{"formula": "VClF2", "sg": "Pnma, No. 62", "xc": "DFT-r2SCAN", "maximum on-site magnetic moment [Bohr magnetons]": 1.50, "spontaneous magnetization [T]": 0.00, "ferromagnetic stabilization energy relative to the lowest competing magnetic order [meV per magnetic atom]": -42.6}
{"formula": "Eu3FeO6", "sg": "Cmc21", "xc": "DFT-r2SCAN", "remark": "the magnetic order is undecided", "maximum on-site magnetic moment [Bohr magnetons]": 5.96, "spontaneous magnetization [T]": 1.07, "ferromagnetic stabilization energy relative to the lowest competing magnetic order [meV per magnetic atom]": -4}
{"formula": "GdMoC2", "sg": "P6_3/mmc, No. 194", "xc": "DFT-r2SCAN", "maximum on-site magnetic moment [Bohr magnetons]": 7.03, "spontaneous magnetization [T]": 1.55, "unsigned degree of spin polarisation at E_F [%]": 6, "ferromagnetic stabilization energy relative to the lowest competing magnetic order [meV per magnetic atom]": 3}
{"formula": "NaMn2AsS", "sg": "Amm2, No. 38", "xc": "DFT-r2SCAN", "maximum on-site magnetic moment [Bohr magnetons]": 3.88, "spontaneous magnetization [T]": 0.00, "ferromagnetic stabilization energy relative to the lowest competing magnetic order [meV per magnetic atom]": -509}